DFT results

ZrRhAu (space group P6_3/mmc) | r2SCAN | DOS at E_F 0.56 per eV per atom
TiTa2Ge2 (space group P4/mbm) | r2SCAN | DOS at E_F 0.26 per eV per atom
Pd4GeSi (space group Pnma) | r2SCAN | DOS at E_F 0.21 per eV per atom
Pd4SbAs (space group Cmc2_1) | r2SCAN | DOS at E_F 0.27 per eV per atom